Calculations on the 12 O atoms (those within 4 Å of the defect) at an O vacancy (charge +2; the missing O was bonded to 1 In and 2 Ga; nearest metals In at 2.1 Å, Ga at 2.2 Å, Ga at 2.3 Å, Ga at 2.7 Å and Ga at 3.2 Å) in amorphous indium gallium oxide with an atomic In:Ga ratio of 1:1 with r2SCAN meta-GGA (remark: not checked against measurements; a learned potential made the glass; includes a lasting rearrangement of the glass; without the cell's charged background, about 0.2 eV higher per unit of positive charge) yield a mean initial-state O 1s binding-energy shift (relative to the same atoms without the defect) of 0.01 eV.

With r2SCAN meta-GGA, we obtain for the 11 O atoms (those within 4 Å of the defect) at an O vacancy (charge 0; the missing O was bonded to 1 In, 1 Ga and 2 Zn; nearest metals Zn at 1.5 Å, Ga at 2.0 Å, Zn at 2.3 Å, In at 2.9 Å and Ga at 3.3 Å) in InGaZnO4 with an amorphous structure (remark: not checked against measurements; a learned potential made the glass) a mean initial-state O 1s binding-energy shift (relative to the same atoms without the defect) of 0.09 eV.

With r2SCAN meta-GGA, we obtain for the 12 non-hydroxyl O atoms (those within 4 Å of the defect) at interstitial H (charge -1; as a hydroxyl; nearest metals In at 2.7 Å, In at 2.7 Å, In at 2.9 Å, In at 3.0 Å and Ga at 3.0 Å) in amorphous indium gallium zinc oxide with an atomic ratio of In:Ga:Zn = 3:1:1 (remark: not checked against measurements; a learned potential made the glass; metals trap two of the electrons, and in HSE06 such forms are almost never as stable as charge +1; without the cell's charged background, about 0.2 eV higher per unit of positive charge) a mean initial-state O 1s binding-energy shift (relative to the same atoms without the defect) of 0.05 eV.

Calculations on the 12 O atoms (those within 4 Å of the defect) at an O vacancy (charge +2; the missing O was bonded to 2 In and 2 Zn; nearest metals In at 1.8 Å, Zn at 2.2 Å, Zn at 2.5 Å, In at 2.9 Å and Zn at 3.2 Å) in amorphous indium zinc oxide with an atomic In:Zn ratio of 1:5 with r2SCAN meta-GGA (remark: not checked against measurements; a learned potential made the glass; without the cell's charged background, about 0.2 eV higher per unit of positive charge) yield a mean initial-state O 1s binding-energy shift (relative to the same atoms without the defect) of 0.02 eV.

Calculations on the 13 O atoms (those within 4 Å of the defect) at an O vacancy (charge 0; the missing O was bonded to 1 In, 2 Ga and 1 Zn; nearest metals In at 1.7 Å, Ga at 2.0 Å, Zn at 2.1 Å, Ga at 2.2 Å and In at 3.7 Å) in amorphous indium gallium zinc oxide with an atomic ratio of In:Ga:Zn = 3:1:2 with r2SCAN meta-GGA (remark: not checked against measurements; a learned potential made the glass; it may ionize in a larger cell) yield a mean initial-state O 1s binding-energy shift (relative to the same atoms without the defect) of 0.10 eV.

Calculations on the model's 9 O atoms bonded to three Al in the amorphous Al2SiO5 in a stack of Al2SiO5 film on the GaN(0001) substrate with PBEsol on HSE06 geometries (remark: atoms' shifts narrowly missed their lab check; one small model of the interface) yield a mean initial-state O 1s binding-energy shift (relative to the mean line inside the amorphous Al2SiO5) of -0.14 eV, a lowest initial-state O 1s binding-energy shift (relative to the mean line inside the amorphous Al2SiO5) of -0.81 eV and a highest initial-state O 1s binding-energy shift (relative to the mean line inside the amorphous Al2SiO5) of 1.13 eV.

With r2SCAN meta-GGA, we obtain for the 11 non-hydroxyl O atoms (those within 4 Å of the defect) at interstitial H (charge -1; as a hydroxyl; nearest metals Ga at 2.5 Å, Zn at 2.7 Å, In at 2.8 Å, Ga at 3.4 Å and Zn at 3.6 Å) in amorphous indium gallium zinc oxide with an atomic ratio of In:Ga:Zn = 1:1:4 (remark: not checked against measurements; a learned potential made the glass; metals trap two of the electrons, and in HSE06 such forms are almost never as stable as charge +1; includes a lasting rearrangement of the glass; without the cell's charged background, about 0.2 eV higher per unit of positive charge) a mean initial-state O 1s binding-energy shift (relative to the same atoms without the defect) of 0.09 eV.

With r2SCAN meta-GGA, we obtain for the 13 O atoms (those within 4 Å of the defect) at an O vacancy (charge 0; the missing O was bonded to 2 In and 2 Zn; nearest metals In at 2.0 Å, Zn at 2.0 Å, Zn at 2.1 Å, In at 2.4 Å and Zn at 3.4 Å) in amorphous In-Zn oxide (In:Zn = 1:2) (remark: not checked against measurements; a learned potential made the glass; it may ionize in a larger cell) a mean initial-state O 1s binding-energy shift (relative to the same atoms without the defect) of 0.16 eV.